We ran r2SCAN with spin–orbit coupling on electron transport in alpha-strontium pyrovanadate (remark: The electrons are so heavy that they may hop rather than move in bands, which the calculation assumes) and found that its (S²σ/τ)_max at T = 600 K is 4.1 ×10¹⁰ W/(m K² s) and its (S²σ/τ)_max at T = 900 K is 3.9 ×10¹⁰ W/(m K² s).
When electron transport in BeS (beryllium sulphide) [P6₃mc, #186] is calculated with r2SCAN with spin–orbit coupling, the (S²σ/τ)_max at T = 300 K is 8.7 ×10¹⁰ W/(m K² s), the (S²σ/τ)_max at T = 600 K is 19 ×10¹⁰ W/(m K² s) and the (S²σ/τ)_max at T = 900 K is 29 ×10¹⁰ W/(m K² s).
When holes in the valence band of Al₂Se₅ [C2/m, #12] is calculated with HSE06 with spin–orbit coupling, the (S²σ/τ)_max at T = 300 K is 20 ×10¹⁰ W/(m K² s), the (S²σ/τ)_max at T = 600 K is 39 ×10¹⁰ W/(m K² s) and the (S²σ/τ)_max at T = 900 K is 49 ×10¹⁰ W/(m K² s).
We ran r2SCAN with spin–orbit coupling on holes in the valence band of BaNbO₆SrY [P1̄, #2] and found that its (S²σ/τ)_max at T = 900 K is 37 ×10¹⁰ W/(m K² s).
We ran r2SCAN with spin–orbit coupling on electrons in Y2Cu2O2SeS [P4mm] and found that its maximum S²σ/τ at 300 K for abs(S) ≥ 100 μV/K is 2.4 ×10¹⁰ W/(m K² s).
We ran r2SCAN with spin–orbit coupling on holes in the valence band of Bi₂SSe₂ [R3̄m, #166] (remark: The undoped crystal's own electrons and holes change the coefficient by 10 μV/K or more up to 10¹⁸ per cm³ at 300 K, up to 10¹⁹ at 600 K and up to 10²⁰ at 900 K, and the second set's often at heavier doping and lower temperature too. Those values, of which some even have their sign reversed, hang on the gap, and on giving electrons and holes the same relaxation time. r2SCAN usually makes a gap too narrow. HSE06 gives these bands a gap of 0.13 eV) and found that its (S²σ/τ)_max at T = 900 K is 71 ×10¹⁰ W/(m K² s).
When holes in the valence band of Sb₂SrZn [Pnma, #62] is calculated with r2SCAN with spin–orbit coupling (remark: The undoped crystal's own electrons and holes change the coefficient by 10 μV/K or more up to 10²⁰ per cm³ at 300 K, up to 10²⁰ at 600 K and up to 10²¹ at 900 K, and the second set's often at heavier doping and lower temperature too. Those values, of which some even have their sign reversed, hang on the overlap, and on giving electrons and holes the same relaxation time. r2SCAN can close a real gap), the (S²σ/τ)_max at T = 300 K is 13 ×10¹⁰ W/(m K² s), the (S²σ/τ)_max at T = 600 K is 31 ×10¹⁰ W/(m K² s) and the (S²σ/τ)_max at T = 900 K is 43 ×10¹⁰ W/(m K² s).
We ran HSE06 with spin–orbit coupling on holes in the valence band of Ca₄O₉Ta₂ [P3̄c1, #165] (remark: The holes are so heavy that they may hop rather than move in bands, which the calculation assumes) and found that its (S²σ/τ)_max at T = 600 K is 5.1 ×10¹⁰ W/(m K² s) and its (S²σ/τ)_max at T = 900 K is 4.9 ×10¹⁰ W/(m K² s).
When electron transport in NiP₂W [P6₃/mmc, #194] is calculated with r2SCAN with spin–orbit coupling (remark: The undoped crystal's own electrons and holes change the coefficient by 10 μV/K or more up to 10²¹ per cm³ at 300 K, up to 10²¹ at 600 K and up to 10²¹ at 900 K, and the second set's often at heavier doping and lower temperature too. Those values hang on the overlap, and on giving electrons and holes the same relaxation time. r2SCAN can close a real gap. HSE06 gives these bands no gap), the (S²σ/τ)_max at T = 600 K is 0.78 ×10¹⁰ W/(m K² s).
When holes in the valence band of Sr(OH)Cl·4H₂O [P1̄, #2] is calculated with HSE06 with spin–orbit coupling (remark: The holes are so heavy that they may hop rather than move in bands, which the calculation assumes), the (S²σ/τ)_max at T = 300 K is 6.6 ×10¹⁰ W/(m K² s), the (S²σ/τ)_max at T = 600 K is 6.1 ×10¹⁰ W/(m K² s) and the (S²σ/τ)_max at T = 900 K is 5.9 ×10¹⁰ W/(m K² s).
When electron transport in Al₂Ca₃Si₂ [Immm, #71] is calculated with HSE06 with spin–orbit coupling, the (S²σ/τ)_max at T = 900 K is 0.070 ×10¹⁰ W/(m K² s).
When electron transport in red zinc diphosphide is calculated with HSE06 with spin–orbit coupling, the (S²σ/τ)_max at T = 300 K is 6.6 ×10¹⁰ W/(m K² s), the (S²σ/τ)_max at T = 600 K is 15 ×10¹⁰ W/(m K² s) and the (S²σ/τ)_max at T = 900 K is 28 ×10¹⁰ W/(m K² s).